Calculated properties

Within HSE06, MgLa2SiO6 (I4/m, No. 87) (+2.4% biaxial strain in the (001) plane) is found to have a calculated energy band gap of 5.16 eV. LaTlSSe (R3m, No. 160) was studied in PBEsol, where its calculated energy band gap equals 1.66 eV. PrScSi (I4/mmm, No. 139) was studied in PBEsol+U, where its calculated energy band gap equals 0.00 eV. Within r2SCAN, ZnAg3 (Pmmm, No. 47) (on the lattice of MgAg3) is found to have a calculated energy band gap of 0.00 eV. ScInY2N4 (C2/m) was studied in HSE06, where its calculated energy band gap equals 1.96 eV. Within r2SCANh, orthorhombic FeSe2 (+3% biaxial strain in the (010) plane, other dimensions held) is found to have a calculated energy band gap of 1.50 eV. Experiment gives unstrained FeSe2 (Pnnm) a band gap of 0.9 eV. Within HSE06, Cd4S3Se (Amm2, No. 38) is found to have a calculated energy band gap of 1.82 eV. CaMg2S3 (P-3m1, No. 164) was studied in optB88-vdW, where its calculated energy band gap equals 2.90 eV. MgSc3Pt2 (P4/mmm, No. 123) was studied in PBEsol, where its calculated energy band gap equals 0.00 eV. BeZn2CdSe4 (P-42m) (on the lattice of BeZn2CdS4) was studied in evGW@r2SCAN, where its calculated energy band gap equals 3.61 eV. Within HISS, BaSrSc4In2Ga2 (Amm2, No. 38) is found to have a calculated energy band gap of 0.00 eV. TlPN2 (Fd-3m, No. 227) (on the lattice of CsPN2) was studied in HSE06, where its calculated energy band gap equals 2.00 eV. PtPd2Au (P4/mmm, No. 123) (on the lattice of PtPd2Cu) was studied in PBEsol, where its calculated energy band gap equals 0.00 eV. Within ωB97X, NaBeP (P-6m2) is found to have a calculated energy band gap of 5.78 eV. LaNi4Ge (Cmmm) was studied in PBEsol, where its calculated energy band gap equals 0.00 eV. Within HSE12, AgAl2O3I (Cm, No. 8) (remark: doubtful) is found to have a calculated energy band gap of 0.61 eV. MgCdTe2 (P4/mmm) was studied in HSE06, where its calculated energy band gap equals 0.00 eV. RbLiS (P4/nmm, No. 129) was studied in PBE0@PBE, where its calculated energy band gap equals 4.69 eV. Within PBEsol, InCl (Cmcm, No. 63) is found to have a calculated energy band gap of 0.73 eV. Rb2SrCd2O4 (C2/m, No. 12) was studied in HSE06, where its calculated energy band gap equals 2.66 eV. Within r2SCAN, gamma-Si3N4 (+3% biaxial strain in the (111) plane) is found to have a calculated energy band gap of 3.24 eV. In experiments on unstrained Si3N4 (c (cubic), Fd-3m), the band gap is 4.8 eV. Within HSE06, CdHfO3 (R-3, No. 148) (+2.4% biaxial strain in the (10-10) plane, other dimensions held) is found to have a calculated energy band gap of 4.23 eV. Cu3TaS2Te2 (Cmm2, No. 35) (at 2 GPa) was studied in HSE12s, where its calculated energy band gap equals 1.79 eV. Within PBEsol, LiHg2BSe4 (I-4) (-3% biaxial strain in the (001) plane) is found to have a calculated energy band gap of 0.87 eV.